Computed values

ordered Cd2PbS1.5Se1.5 (space group P3m1, #156) by PBEsol0 -> calculated smallest direct gap 2.693 eV
ordered In0.75Ga0.25Te0.25Se0.75 (space group P3m1, #156), strained +2.25% in shear between [11-20] and [1-100] by PBE+D3 -> energy relative to the unstrained cell 1.006 meV/atom, shear stress 0.475 GPa
NbZrMo2Si8 (space group Amm2) by r²SCAN+SOC (remark: doubtful: it includes the strain energy of another functional's geometry) -> formation energy -0.29 eV per atom
Pb3Ge (space group C2/m) by DFT-LDA -> formation energy 0.13 eV per atom
ordered Ge0.5Sn0.5S (space group Pma2, #28) by vdW-DF-cx -> hole mass (harmonic mean over directions) 0.223 m_e
CdPO3 (space group R3, #146), -1.2% [0001] uniaxial strain by DFT (PBEsol) -> volume 16.4 Å³ per atom
PbZnSSe (space group P3m1, #156), -0.75% [1-100] uniaxial strain by PBE+D3(BJ) -> energy relative to the unstrained cell 0.329 meV/atom, uniaxial stress, positive in tension -0.477 GPa
Sc3GaGe (space group Pm-3m, #221) by DFT (PBE) -> volume 25.2 Å³ per atom